First-principles data

PdPt4Ag4 (I4/mmm) | r2SCAN meta-GGA | smallest platinum–platinum separation d_min: 2.71 Å | smallest silver–silver separation d_min: 2.82 Å | closest Pd–Ag contact distance: 2.83 Å
GdPSeS3 (P-1) | r2SCAN+rVV10 | closest P–S contact distance: 2.00 Å | closest P–Se contact distance: 2.22 Å | closest Gd–S contact distance: 2.74 Å
Sm2Rh3Ge (R-3m) | r2SCAN meta-GGA | closest Rh–Ge contact distance: 2.56 Å | closest Sm–Rh contact distance: 2.92 Å
RhPd5Au6 (Immm) | r2SCAN meta-GGA | closest Pd–Au contact distance: 2.81 Å | closest Rh–Au contact distance: 2.82 Å
LaAlGe2O7 (P21/c) | r2SCAN meta-GGA | closest Ge–O contact distance: 1.71 Å | closest Al–O contact distance: 1.79 Å | closest La–O contact distance: 2.39 Å
C5H8O4 (C2/c) | r2SCAN+rVV10 | closest H–O contact distance: 1.01 Å | closest C–H contact distance: 1.09 Å | closest C–O contact distance: 1.23 Å
C4H10SeSn (P21/c) | r2SCAN+rVV10 | closest C–H contact distance: 1.09 Å | closest C–Se contact distance: 1.95 Å | closest Sn–C contact distance: 2.15 Å
LiBe2AlTe4 (I-42m) | r2SCAN+rVV10 | closest Be–Te contact distance: 2.48 Å | closest Al–Te contact distance: 2.62 Å | closest Li–Te contact distance: 2.64 Å
o-Mo9Se11 | r2SCAN meta-GGA | closest Mo–Se contact distance: 2.52 Å
MnPt3Cu (Cmcm) | r2SCAN meta-GGA | closest Mn–Pt contact distance: 2.65 Å | closest Pt–Cu contact distance: 2.65 Å
Mn3Si (Pmm2) | r2SCAN meta-GGA | smallest manganese–manganese separation d_min: 2.56 Å | closest Mn–Si contact distance: 2.58 Å
Ni4IrPt4 (I4/mmm) | r2SCAN meta-GGA | closest Ir–Pt contact distance: 2.61 Å | smallest nickel–nickel separation d_min: 2.61 Å
CsAgPb2Cl6 (P1) | r2SCAN+rVV10 | closest Ag–Cl contact distance: 2.57 Å | closest Pb–Cl contact distance: 2.77 Å | closest Cs–Cl contact distance: 3.36 Å
Rb4CdNp3O12 (Im-3m) | r2SCAN+U | closest Np–O contact distance: 1.94 Å | closest Cd–O contact distance: 2.36 Å | closest Rb–O contact distance: 3.04 Å
Tl3CeY3Se8 (R-3m) | r2SCAN+rVV10 | closest Ce–Se contact distance: 2.86 Å | closest Y–Se contact distance: 2.87 Å | closest Tl–Se contact distance: 3.29 Å
Na3Y3ZrS8 (R-3m) | r2SCAN meta-GGA | closest Zr–S contact distance: 2.60 Å | closest Y–S contact distance: 2.73 Å | closest Na–S contact distance: 2.90 Å
CuAu6In3 (R-3) | r2SCAN meta-GGA | closest Cu–Au contact distance: 2.60 Å | closest Au–In contact distance: 2.83 Å
CaAl2Se4 (I422) | r2SCAN+rVV10 | closest Al–Se contact distance: 2.39 Å | closest Ca–Se contact distance: 3.18 Å
Y4ZnAl12 (Im-3m) | r2SCAN meta-GGA | closest Zn–Al contact distance: 2.64 Å | smallest aluminum–aluminum separation d_min: 2.75 Å | closest Y–Al contact distance: 3.06 Å
AgGa3Al3 (P-1) | r2SCAN meta-GGA | closest Ag–Al contact distance: 2.79 Å | closest Ga–Al contact distance: 2.79 Å | smallest gallium–gallium separation d_min: 2.81 Å
NaCuZrCl6 (P-31c) | r2SCAN+rVV10 | closest Zr–Cl contact distance: 2.48 Å | closest Cu–Cl contact distance: 2.51 Å | closest Na–Cl contact distance: 2.76 Å
TlMnZrTe3 (Cmcm) | r2SCAN+rVV10 | closest Mn–Te contact distance: 2.67 Å | closest Zr–Te contact distance: 2.95 Å | closest Tl–Te contact distance: 3.47 Å
C8H7NO4 (P21/c) | r2SCAN+rVV10 | closest C–H contact distance: 1.08 Å | closest C–O contact distance: 1.22 Å | closest O–N contact distance: 1.23 Å | smallest carbon–carbon separation d_min: 1.39 Å
C7H7Ag2BrO8S (P-1) | r2SCAN+rVV10 | closest H–O contact distance: 0.97 Å | closest H–C contact distance: 1.08 Å | closest C–O contact distance: 1.26 Å | smallest carbon–carbon separation d_min: 1.38 Å | closest O–S contact distance: 1.45 Å | closest C–Br contact distance: 1.89 Å
PbY2CoO6 (P21/c) | r2SCAN+U | closest Co–O contact distance: 2.06 Å | closest Pb–O contact distance: 2.15 Å | closest Y–O contact distance: 2.24 Å
TiNi5Pt6 (Cmmm) | r2SCAN meta-GGA | closest Ni–Pt contact distance: 2.61 Å | closest Ti–Pt contact distance: 2.63 Å
Ni8SbAs2 (C2/m) | r2SCAN meta-GGA | closest Ni–As contact distance: 2.28 Å | closest Ni–Sb contact distance: 2.45 Å
CsAcTiS4 (P21/m) | r2SCAN+rVV10 | closest Ti–S contact distance: 2.24 Å | closest Ac–S contact distance: 3.00 Å | closest Cs–S contact distance: 3.55 Å
K2Na2NpO4 (C2/m) | r2SCAN meta-GGA | closest Np–O contact distance: 2.20 Å | closest Na–O contact distance: 2.29 Å | closest K–O contact distance: 2.67 Å
K2BaNpF8 (I-4m2) | r2SCAN+U | closest Np–F contact distance: 2.29 Å | closest Ba–F contact distance: 2.66 Å | closest K–F contact distance: 2.69 Å
NiPdIn2 (Fm-3m) | r2SCAN meta-GGA | closest Ni–In contact distance: 2.77 Å | closest Pd–In contact distance: 2.77 Å
Fr2NbOF5 (I4mm) | r2SCAN meta-GGA | closest Nb–O contact distance: 1.76 Å | closest Nb–F contact distance: 1.96 Å | closest Fr–F contact distance: 3.26 Å